Simulation summary

We ran r2SCAN+rVV10 on the reaction Si-O + H2 → Si-H + H-O of one molecule with one Si-O bond in amorphous SiOCN containing 11 atomic percent hydrogen (modeled as Si40O40N18C10H14) (at one 1.67 Å bond picked for a low transition state, with the attacked Si bonded to 3 O and 1 C, and the leaving O to 2 Si at an angle of 158° to the bond) (remark: not checked against measurements; the glass is a bond-switching model) and found that its energy of the unreacted molecule adjacent to the bond vs. the isolated molecule and guest-free glass is -0.13 eV.
When the reaction Si-C + HCl → Si-Cl + H-C of one molecule with one Si-C bond in Si32C16O48H32 model of organosilicate glass (SiCOH) in which one bridge in four is CH2 (at one 1.9 Å bond picked for a low product, with the attacked Si bonded to 1 O and 3 C, and the leaving C to 2 H and 2 Si at angles of 108°, 109° and 117° to the bond) is calculated with rev-vdW-DF2 on r2SCAN+rVV10 geometries (remark: not checked against measurements; the glass is a bond-switching model), the energy of the unreacted molecule adjacent to the bond vs. the isolated molecule and guest-free glass is -0.13 eV.
When the reaction P-O + NH3 → P-NH2 + H-O of one molecule with one P-O bond in P-doped silica glass (PSG, atomic P/Si = 1/8, Si32P4O74 supercell) (at one 1.55 Å bond picked as typical, with the attacked P bonded to 4 O, and the leaving O to 1 P and 1 Si at an angle of 147° to the bond) is calculated with r2SCAN+rVV10 (remark: not checked against measurements; the glass is a bond-switching model), the energy of the unreacted molecule adjacent to the bond vs. the isolated molecule and guest-free glass is -0.40 eV.
When the reaction Si-O + NH3 → Si-NH2 + H-O of one molecule with one Si-O bond in amorphous MgSiO3 (at one 1.56 Å bond picked for a low transition state and for a low product, with the attacked Si bonded to 4 O, and the leaving O to 1 Si and 1 Mg at an angle of 135° to the bond) is calculated with r2SCAN+rVV10 (remark: not checked against measurements; a learned potential made the glass; other bonds change too; the search is unsure in glasses with a metal), the energy of the unreacted molecule adjacent to the bond vs. the isolated molecule and guest-free glass is -1.22 eV.
When the reaction Si-C + H2 → Si-H + H-C of one molecule with one Si-C bond in hydrogenated amorphous silicon carbide (SiC:H) with 42% H (modelled as Si40C44H60) (at one 2.1 Å bond picked for a low product, with the attacked Si bonded to 4 C, and the leaving C to 4 Si at angles of 98°, 109° and 128° to the bond) is calculated with rev-vdW-DF2 on r2SCAN+rVV10 geometries (remark: not checked against measurements; the glass is a bond-switching model), the energy of the unreacted molecule adjacent to the bond vs. the isolated molecule and guest-free glass is 0.94 eV.
We ran PBE0-D3(BJ) on r2SCAN+rVV10 geometries on the reaction B-C + H2O → B-OH + H-C of one molecule with one B-C bond in amorphous SiBCN with 8% H (modelled as Si28B24N54C8H10) (at one 1.59 Å bond picked for a low transition state, with the attacked B bonded to 2 N and 1 C, and the leaving C to 3 B and 1 Si at angles of 99°, 116° and 126° to the bond) (remark: not checked against measurements; the glass is a bond-switching model; this glass's gap and easiest reactions may be those of defects) and found that its energy of the unreacted molecule adjacent to the bond vs. the isolated molecule and guest-free glass is -1.20 eV.
We ran PBE0-D3(BJ) on r2SCAN+rVV10 geometries on the reaction Si-O + HF → Si-F + H-O of one molecule with one Si-O bond in SiOₓ (amorphous, x = 1.5, cell formula Si44O66) (at one 1.66 Å bond picked for a low transition state, with the attacked Si bonded to 3 O and 1 Si, and the leaving O to 2 Si at an angle of 121° to the bond) (remark: not checked against measurements; the glass is a bond-switching model) and found that its energy of the unreacted molecule adjacent to the bond vs. the isolated molecule and guest-free glass is -0.42 eV.
When the reaction B-N + NH3 → B-NH2 + H-N of one molecule with one B-N bond in amorphous sp²-bonded BN (at one 1.5 Å bond picked as typical, with the attacked B bonded to 3 N, and the leaving N to 3 B at angles of 114° and 115° to the bond) is calculated with r2SCAN+rVV10 (remark: not checked against measurements; the glass is a bond-switching model; other bonds change too), the energy of the unreacted molecule adjacent to the bond vs. the isolated molecule and guest-free glass is 0.18 eV.
We ran r2SCAN on r2SCAN+rVV10 geometries on the reaction Ca-O + H2O → Ca-OH + H-O of one molecule with one Ca-O bond in CaMgSi2O6 glass (at one 2.36 Å bond picked as typical, with the attacked Ca bonded to 6 O, and the leaving O to 1 Si, 1 Mg and 1 Ca at angles of 104° and 129° to the bond) (remark: not checked against measurements; a learned potential made the glass; other bonds change too; the search is unsure in glasses with a metal) and found that its energy of the unreacted molecule adjacent to the bond vs. the isolated molecule and guest-free glass is -0.83 eV.
When the reaction Si-H + H2O → Si-OH + H2 of one molecule with one Si-H bond in amorphous Si36N22C28H54 (SiCN:H, [H] = 39 at.%) (at one 1.49 Å bond picked for a low transition state, with the attacked Si bonded to 1 H, 2 N and 1 C, and the leaving H to 1 Si) is calculated with PBE0-D3(BJ) on r2SCAN+rVV10 geometries (remark: not checked against measurements; the glass is a bond-switching model), the energy of the unreacted molecule adjacent to the bond vs. the isolated molecule and guest-free glass is -0.38 eV.
When the reaction Sc-O + H2O → Sc-OH + H-O of one molecule with one Sc-O bond in Sc2O3 glass (at one 2.11 Å bond picked for a low transition state and for a low product, with the attacked Sc bonded to 6 O, and the leaving O to 4 Sc at angles of 101°, 104° and 113° to the bond) is calculated with rev-vdW-DF2 on r2SCAN+rVV10 geometries (remark: not checked against measurements; a learned potential made the glass; the search is unsure in glasses with a metal), the energy of the unreacted molecule adjacent to the bond vs. the isolated molecule and guest-free glass is -0.54 eV.
When the reaction Si-CH3 + HF → Si-F + CH4 of one molecule with one Si-CH3 bond in OSG network (SiCOH) of composition Si22C22O33H66 with as many CH3 groups as silicon atoms (at one 1.84 Å bond picked as typical, with the attacked Si bonded to 3 O and 1 C, and the leaving C to 3 H and 1 Si at angles of 110°, 111° and 113° to the bond) is calculated with r2SCAN+rVV10 (remark: not checked against measurements; the glass is a bond-switching model), the energy of the unreacted molecule adjacent to the bond vs. the isolated molecule and guest-free glass is -0.54 eV.
We ran PBE0-D3(BJ) on r2SCAN+rVV10 geometries on the reaction Si-H + HF → Si-F + H2 of one molecule with one Si-H bond in hydrogenated amorphous silicon, with 10% H (modelled as H12Si108) (at one 1.5 Å bond picked for a low product, with the attacked Si bonded to 1 H and 3 Si, and the leaving H to 1 Si) (remark: not checked against measurements; a learned potential made the glass; some cells of the glass have a lower form) and found that its energy of the unreacted molecule adjacent to the bond vs. the isolated molecule and guest-free glass is -0.29 eV.
We ran r2SCAN+rVV10 on the reaction Si-O + HF → Si-F + H-O of one molecule with one Si-O bond in H-free amorphous silicon oxycarbide with 9 at.% C (Si42C10O64 model) (at one 1.6 Å bond picked as typical, with the attacked Si bonded to 3 O and 1 C, and the leaving O to 2 Si at an angle of 131° to the bond) (remark: not checked against measurements; the glass is a bond-switching model) and found that its energy of the unreacted molecule adjacent to the bond vs. the isolated molecule and guest-free glass is -0.42 eV.
When the reaction Si-Si + H2O → Si-OH + H-Si of one molecule with one Si-Si bond in SiOₓ (amorphous, x = 1.75, cell formula Si40O70) (at one 2.35 Å bond picked for a low product and as typical, with the attacked Si bonded to 3 O and 1 Si, and the leaving Si to 3 O and 1 Si at angles of 102°, 103° and 132° to the bond) is calculated with rev-vdW-DF2 on r2SCAN+rVV10 geometries (remark: not checked against measurements; the glass is a bond-switching model), the energy of the unreacted molecule adjacent to the bond vs. the isolated molecule and guest-free glass is -0.53 eV.
We ran r2SCAN+rVV10 on the reaction Si-OH + H2O → Si-OH + H2O of one molecule with one Si-OH bond in a-SiO2 with OH:Si = 1:6 (Si36O75H6 cell) (at one 1.6 Å bond picked as typical, with the attacked Si bonded to 4 O, and the leaving O to 1 H and 1 Si at an angle of 126° to the bond) (remark: not checked against measurements; the glass is a bond-switching model; other bonds change too) and found that its energy of the unreacted molecule adjacent to the bond vs. the isolated molecule and guest-free glass is -0.04 eV.
We ran rev-vdW-DF2 on r2SCAN+rVV10 geometries on the reaction Si-O + HCl → Si-Cl + H-O of one molecule with one Si-O bond in organosilicate glass (SiCOH) with one methyl group to three Si (modelled as Si30C10O55H30) (at one 1.62 Å bond picked as typical, with the attacked Si bonded to 4 O, and the leaving O to 2 Si at an angle of 132° to the bond) (remark: not checked against measurements; the glass is a bond-switching model) and found that its energy of the unreacted molecule adjacent to the bond vs. the isolated molecule and guest-free glass is -0.31 eV.
We ran rev-vdW-DF2 on r2SCAN+rVV10 geometries on the reaction Si-F + H2 → Si-H + HF of one molecule with one Si-F bond in FSG (SiOF) with 7 at.% F (modeled as Si36F8O68) (at one 1.59 Å bond picked for a low transition state, with the attacked Si bonded to F at 1.59, O at 1.61, O at 1.61 and O at 1.61 Å, and the leaving F to 1 Si) (remark: not checked against measurements; the glass is a bond-switching model) and found that its energy of the unreacted molecule adjacent to the bond vs. the isolated molecule and guest-free glass is -0.11 eV.
We ran PBE0-D3(BJ) on r2SCAN+rVV10 geometries on the reaction Hf-O + H2 → Hf-H + H-O of one molecule with one Hf-O bond in HfO2 glass (at one 2 Å bond picked as typical, with the attacked Hf bonded to 5 O, and the leaving O to 4 Hf at angles of 102°, 108° and 123° to the bond) (remark: not checked against measurements; a learned potential made the glass; other bonds change too; the search is unsure in glasses with a metal) and found that its energy of the unreacted molecule adjacent to the bond vs. the isolated molecule and guest-free glass is 1.13 eV.
When the reaction Mg-O + H2O → Mg-OH + H-O of one molecule with one Mg-O bond in MgAl2O4 glass (at one 2.08 Å bond picked as typical, with the attacked Mg bonded to 5 O, and the leaving O to 1 Al and 3 Mg at angles of 89°, 109° and 128° to the bond) is calculated with rev-vdW-DF2 on r2SCAN+rVV10 geometries (remark: not checked against measurements; a learned potential made the glass; other bonds change too; the search is unsure in glasses with a metal), the energy of the unreacted molecule adjacent to the bond vs. the isolated molecule and guest-free glass is 0.61 eV.
We ran r2SCAN on r2SCAN+rVV10 geometries on the reaction Ta-O + NH3 → Ta-NH2 + H-O of one molecule with one Ta-O bond in Ta2O5 glass (at one 1.92 Å bond picked for a low product, with the attacked Ta bonded to 5 O, and the leaving O to 2 Ta at an angle of 153° to the bond) (remark: not checked against measurements; a learned potential made the glass; the search is unsure in glasses with a metal) and found that its energy of the unreacted molecule adjacent to the bond vs. the isolated molecule and guest-free glass is -0.49 eV.
When the reaction Si-N + H2 → Si-H + H-N of one molecule with one Si-N bond in Si3N4 glass (at one 1.66 Å bond picked for a low transition state and for a low product, with the attacked Si bonded to 4 N, and the leaving N to 2 Si at an angle of 113° to the bond) is calculated with PBE0-D3(BJ) on r2SCAN+rVV10 geometries (remark: not checked against measurements; a learned potential made the glass), the energy of the unreacted molecule adjacent to the bond vs. the isolated molecule and guest-free glass is 1.40 eV.
When the reaction Si-O + HCl → Si-Cl + H-O of one molecule with one Si-O bond in SiO2 glass (at one 1.63 Å bond picked for a low product, with the attacked Si bonded to 4 O, and the leaving O to 2 Si at an angle of 143° to the bond) is calculated with r2SCAN on r2SCAN+rVV10 geometries (remark: not checked against measurements; a learned potential made the glass), the energy of the unreacted molecule adjacent to the bond vs. the isolated molecule and guest-free glass is -0.22 eV.
When the reaction Al-O + H2 → Al-H + H-O of one molecule with one Al-O bond in Al2O3 glass (at one 1.72 Å bond picked for a low transition state, with the attacked Al bonded to 4 O, and the leaving O to 3 Al at angles of 127° and 148° to the bond) is calculated with r2SCAN+rVV10 (remark: not checked against measurements; a learned potential made the glass; other bonds change too; the search is unsure in glasses with a metal; includes a lasting rearrangement of the glass), the energy of the unreacted molecule adjacent to the bond vs. the isolated molecule and guest-free glass is 0.29 eV.